At the rev-vdW-DF2 level, a sheet of Ge2BiSb3Te8 [Cm] (2 layers) shows a mean distance to the closest neighbouring atom of 2.982 angstrom, a z_max − z_min of the atomic positions of 25.10 angstrom and an average spacing between adjacent layers of 13.93 angstrom.

At the DFT (PBE) level, the WSn2 (0001) surface [P6222, hexagonal] (d_slab = 12.5 Å) shows a mean distance to the closest neighbouring atom of 2.805 angstrom, a vertical distance between the film's topmost and bottommost nuclei of 10.37 angstrom and a min. internuclear distance of 2.686 angstrom.

At the DFT (PBE) level, the TaMoN2 (11-20) surface [P63/mmc, hexagonal] (d_slab = 7.3 Å) shows a mean distance to the closest neighbouring atom of 2.106 angstrom, a vertical distance between the film's topmost and bottommost nuclei of 5.737 angstrom and a min. internuclear distance of 2.046 angstrom.

According to DFT (PBE), a film with its surfaces parallel to the (001) planes of Cd (roughly 11 Å in thickness, outermost Cd sites occupied by Zn) has a mean distance to the closest neighbouring atom of 2.955 angstrom, a z_max − z_min of the atomic positions of 8.065 angstrom and a separation between a replacement atom and the closest atom in the rest of the thin film of 2.906 angstrom.

At the DFT (PBEsol) level, the B-type Sc2O3 (100) surface [C2/m, monoclinic] (d_slab = 4.3 Å) shows a mean distance to the closest neighbouring atom of 2.020 angstrom, a vertical distance between the film's topmost and bottommost nuclei of 3.482 angstrom and a min. internuclear distance of 1.982 angstrom.

At the DFT (PBEsol) level, the (10-10) surface of Mn2NiO3 [P-3m1] (5.3 Å film) shows a mean distance to the closest neighbouring atom of 1.931 angstrom, a vertical distance between the film's topmost and bottommost nuclei of 4.645 angstrom and a min. internuclear distance of 1.834 angstrom.

According to DFT (PBE), the (101) surface of NiIn2 [I4/mcm] (8.4 Å film) has a mean distance to the closest neighbouring atom of 2.643 angstrom, a vertical distance between the film's topmost and bottommost nuclei of 7.116 angstrom and a min. internuclear distance of 2.594 angstrom.

According to DFT (PBEsol), the Ti2HgSn (110) surface [Pmmm, orthorhombic] (d_slab = 4.8 Å) has a mean distance to the closest neighbouring atom of 2.697 angstrom, a vertical distance between the film's topmost and bottommost nuclei of 3.513 angstrom and a min. internuclear distance of 2.529 angstrom.

According to DFT (PBE), a film with its surfaces parallel to the (10-10) planes of PdTe2 (roughly 11 Å in thickness, outermost Te sites occupied by Cl) has a mean distance to the closest neighbouring atom of 2.620 angstrom, a z_max − z_min of the atomic positions of 9.212 angstrom and a separation between a replacement atom and the closest atom in the rest of the thin film of 2.533 angstrom.

At the DFT (PBEsol) level, the FeCoNi (010) surface [Imm2, orthorhombic] (d_slab = 8.8 Å) shows a mean distance to the closest neighbouring atom of 2.434 angstrom, a vertical distance between the film's topmost and bottommost nuclei of 6.989 angstrom and a min. internuclear distance of 2.416 angstrom.

According to DFT (PBE), the CuPt-ordered InGaAs2 (11-20) surface (d_slab = 8.4 Å) has a mean distance to the closest neighbouring atom of 2.528 angstrom, a vertical distance between the film's topmost and bottommost nuclei of 7.150 angstrom and a min. internuclear distance of 2.475 angstrom.

According to DFT (PBE), the MnNiO2 (110) surface [P4/mmm, tetragonal] (d_slab = 4.4 Å) (remark: not the ground state) has a mean distance to the closest neighbouring atom of 2.111 angstrom, a vertical distance between the film's topmost and bottommost nuclei of 2.285 angstrom and a min. internuclear distance of 2.110 angstrom.

At the r2SCAN meta-GGA level, the (110) surface plane of blue gold (AuIn2) (d_slab = 4.6 Å) shows a mean distance to the closest neighbouring atom of 2.844 angstrom, a vertical distance between the film's topmost and bottommost nuclei of 2.524 angstrom and a min. internuclear distance of 2.844 angstrom.

At the DFT (PBE) level, the r-TiAl2 (001) surface (d_slab = 18.2 Å) shows a mean distance to the closest neighbouring atom of 2.736 angstrom, a vertical distance between the film's topmost and bottommost nuclei of 16.42 angstrom and a min. internuclear distance of 2.695 angstrom.

According to DFT (PBE), the Fe3CoNi2 (010) surface [C2/m, monoclinic] (d_slab = 7.2 Å) has a mean distance to the closest neighbouring atom of 2.448 angstrom, a vertical distance between the film's topmost and bottommost nuclei of 5.424 angstrom and a min. internuclear distance of 2.421 angstrom.

According to DFT (PBE), the NbPS (001) surface [Immm, orthorhombic] (d_slab = 18.0 Å) has a mean distance to the closest neighbouring atom of 2.468 angstrom, a vertical distance between the film's topmost and bottommost nuclei of 16.75 angstrom and a min. internuclear distance of 2.259 angstrom.